crystal & system & theory & remark & result \\
\hline
the aqueous equilibrium [Ge(OH)6]²⁻ + C3H4O4 ⇌ [Ge(C3H2O4)(OH)4]²⁻ + 2 H2O & ligand, in any protonation state: malonate & ωB97M-V/SMD//B3LYP-D4 with 12 explicit outer waters & not checked against measurements, and ωB97M-V/SMD's mean absolute error on binding constants is 1.8 log units; a species often fell apart among outer waters & log10 of the equilibrium constant at 25 °C 11.7; standard Gibbs energy of reaction at 25 °C -67.1 kJ/mol \\
the aqueous equilibrium [TaO(OH)3(H2O)2] + C2H2O4 ⇌ [Ta(C2O4)(OH)3(H2O)] + 2 H2O & ligand, in any protonation state: oxalate & PBE0-D3(BJ)/SMD//B3LYP-D4 with no outer waters & not checked against measurements, and ωB97M-V/SMD's mean absolute error on binding constants is 8.1 log units & log10 of the equilibrium constant at 25 °C 13.6 \\
[SiF5(OH)]²⁻(aq) + HF(aq) ⇌ [SiF6]²⁻(aq) + H2O & - & PBE0-D3(BJ)/SMD//B3LYP-D4 with 12 explicit outer waters & not checked against measurements, and ωB97M-V/SMD's mean absolute error on binding constants is 1.8 log units & log10 of the equilibrium constant at 25 °C 5.2 \\
aqueous ligand substitution [Ge(OH)4] + C4H6O6 → [Ge(C4H4O6)(OH)2(H2O)] + H2O & ligand, in any protonation state: L-tartrate & ωB97M-V/SMD//B3LYP-D4 with no outer waters & not checked against measurements, and ωB97M-V/SMD's mean absolute error on binding constants is 8.1 log units & log10 of the equilibrium constant at 25 °C -0.2; standard Gibbs energy of reaction at 25 °C 0.9 kJ/mol \\